DFT results

| Compound | Space group | System | Method | Remark | Energy relative to the R3m phase [meV per atom] |
|---|---|---|---|---|---|
| InSe | P6$_{3}$/mmc, #194 | - | r2SCAN+D3(BJ) | doubtful: it includes the strain energy of another functional's geometry | 141.1 |
| ordered Mg$_{0.5}$Cd$_{0.5}$Te | I$\bar{4}$2d, #122 | - | optB88-vdW | - | -0.25 |
| B1 SiC | - | - | PBE | doubtful: it includes the strain energy of another functional's geometry | 770.3 |
| GeSb$_{2}$S$_{4}$ | I$\bar{4}$m2, #119 | - | LDA | doubtful: it includes the strain energy of another functional's geometry | 21.38 |
| ordered Mg$_{0.5}$Zn$_{0.5}$O | R$\bar{3}$m, #166 | - | rigid-ion Morse (force field) | - | -117.9 |
| CuAsSe$_{2}$ | I$\bar{4}$2d, #122 | - | PET-OMAD-S (machine-learned potential) | - | -13.35 |
| ZnCuO$_{2}$ | P3m1, #156 | - | r²SCAN | doubtful: it includes the strain energy of another functional's geometry | 0.59 |
| ordered Cd$_{0.5}$Zn$_{0.5}$S | P$\bar{4}$m2, #115 | - | r²SCAN | doubtful: it includes the strain energy of another functional's geometry | -14.84 |
| tetragonal BaTiO3 | P4mm | - | LDA | - | 0.57 |
| SnC | P6$_{3}$mc, #186 | initially P63mc, polymorph 2 | PET-MAD-S 1.6 (machine-learned potential) | - | -0.09 |
| ordered Mg$_{0.5}$Zn$_{0.5}$Se | R$\bar{3}$m, #166 | - | PET-OMat-S+D3(BJ) (machine-learned potential) | - | 89.10 |
| Al$_{2}$MgO$_{4}$ | Imma, #74 | - | rigid-ion Morse (force field) | - | -35.86 |
| ordered Si$_{0.5}$Sn$_{0.5}$ | P6$_{3}$/mmc, #194 | - | GFN1-xTB (tight binding) | doubtful: it relaxed to a cell whose proportions differ from the given one's by over 8% | -268.9 |
| BN | P$\bar{6}$m2, #187 | - | LDA | doubtful: it includes the strain energy of another functional's geometry | 0.02 |
| TiSrO$_{3}$ | Amm2, #38 | - | LDA (VWN) | doubtful: it includes the strain energy of another functional's geometry | -0.15 |
| ZnGeN2 | P21/c | - | PBEsol | doubtful: it includes the strain energy of another functional's geometry | -107.5 |
| InGaO2 | Pna21 | - | LDA | doubtful: it includes the strain energy of another functional's geometry | 0.32 |
| 4H-ZnS | P63mc | started as P63mc | PBE+D3(BJ) | - | 0.38 |
| delafossite CuAlO2 | R-3m | - | MACE-MPA-0 (machine-learned potential) | - | -413.8 |
| TiPbO$_{3}$ | Amm2, #38 | - | PBEsol+U | - | -0.41 |
| GaSe | P6$_{3}$/mmc, #194 | - | PBE+D3(BJ) | doubtful | 154.4 |
| ordered CdSe$_{0.5}$Te$_{0.5}$ | P3m1, #156 | - | PBEsol | - | 2.26 |
| ordered Mg$_{0.75}$Zn$_{0.25}$O | R$\bar{3}$m, #166 | - | AM05 | - | -61.66 |
| 6H-CdI$_{2}$ | P3m1, #156 | - | SevenNet-l3i5+D3(BJ) (machine-learned potential) | - | 0.00 |